Calculated properties

With r2SCAN, we obtain for Fe6Ge2Si3Sn (space group P3m1) (+3.6% uniaxial strain along [0001]) a density of states within about 0.4 eV of the Fermi energy of 0.563 states/eV per atom, a spin polarisation of the electronic states near the Fermi level of -11.00 % and a highest spin moment of any atom of 2.088 μB. Calculations on HfO8Ti2W (space group Cm) (+4.5% uniaxial strain along [010], other dimensions held) with LDA yield a density of states within about 0.4 eV of the Fermi energy of 0.324 states/eV per atom, a ΔE vs. the undeformed cell of 28.52 meV per atom and a uniaxial tensile stress (negative in compression) of 15.48 GPa. Calculations on C2Hf3N (space group C2/m) (+0.75% biaxial strain in the (010) plane) with vdW-DF-C09 yield a density of states within about 0.4 eV of the Fermi energy of 0.196 states/eV per atom. With PBE, we obtain for GePt5RuSi5 (space group Pm) a density of states within about 0.4 eV of the Fermi energy of 0.257 states/eV per atom. With PBEsol, we obtain for BGaIn4Sb6 (space group Cm) a density of states within about 0.4 eV of the Fermi energy of 0.114 states/eV per atom. With RPBE, we obtain for AsLuSb (space group C2) (+1.5% uniaxial strain along [010]) a density of states within about 0.4 eV of the Fermi energy of 0.282 states/eV per atom. Calculations on O4VW (space group Cmmm) (spins alternating (010) planes) with PBE yield a density of states within about 0.4 eV of the Fermi energy of 0.539 states/eV per atom, a highest spin moment of any atom of 1.267 μB and a total energy referenced to the ferromagnetically initialised calculation of 37.61 meV per V atom. Calculations on Nb2S3Se (space group P-6m2) with optB88-vdW (remark: doubtful) yield a density of states within about 0.4 eV of the Fermi energy of 0.708 states/eV per atom. With PBE, we obtain for TaTe2 (space group P6_3mc) a density of states within about 0.4 eV of the Fermi energy of 0.679 states/eV per atom. Calculations on CSi11 (space group C222) with PBEsol yield a density of states within about 0.4 eV of the Fermi energy of 0.348 states/eV per atom. With PBE, we obtain for CW2 (space group Pbcn) (-0.8% biaxial strain in the (001) plane) a density of states within about 0.4 eV of the Fermi energy of 0.483 states/eV per atom, a ΔE vs. the undeformed cell of 3.136 meV per atom and an average in-plane normal stress (+ tensile, − compressive) of -4.898 GPa. Calculations on PTi (space group P6_3/mmc) with LDA yield a density of states within about 0.4 eV of the Fermi energy of 0.845 states/eV per atom and a highest spin moment of any atom of 0.000 μB. Calculations on S5SeSn4Te2 (space group Cm) (+4.5% biaxial strain in the (010) plane) with r2SCAN (remark: doubtful: the average over energy may be far from the value at the Fermi level itself, and can even change the other way) yield a density of states within about 0.4 eV of the Fermi energy of 0.147 states/eV per atom. Calculations on Se5Ta2Te3W2 (space group P3m1) (-2.25% biaxial strain in the (0001) plane) with PBEsol (remark: doubtful: the average over energy may be far from the value at the Fermi level itself, and can even change the other way) yield a density of states within about 0.4 eV of the Fermi energy of 0.441 states/eV per atom. With vdW-DF-cx, we obtain for AlB2P3 (space group P3m1) (remark: doubtful: the average over energy may be far from the value at the Fermi level itself, and can even change the other way) a density of states within about 0.4 eV of the Fermi energy of 0.205 states/eV per atom. With PBE, we obtain for CHf2N (space group C2/m) (-2% uniaxial strain along [100]) a density of states within about 0.4 eV of the Fermi energy of 0.199 states/eV per atom.